DFT results

At the HSE06 hybrid DFT level, the hydrogen–vacancy complex (H_i–Va_Si) in low quartz (silica) (μ_tot(q = +1) = 2 μB, μ_tot(q = 0) = 1 μB) shows a mass-weighted atomic displacement between the relaxed +1 and 0 charge states of 8.15 amu^½ Å and a max. atomic displacement, +1/0 of 1.16 Å. At the HISS level, the vacancy–scandium complex (Va_Al–Sc_Al) in aluminum nitride (AlN) (μ_tot(q = -1) = 2 μB, μ_tot(q = -2) = 1 μB) shows a mass-weighted atomic displacement between the relaxed -1 and -2 charge states of 1.30 amu^½ Å and a max. atomic displacement, -1/-2 of 0.14 Å.